First-principles data

monoclinic HgCrO4 (P21/c, monoclinic) by HSE06 => calculated VBM–CBM gap 3.23 eV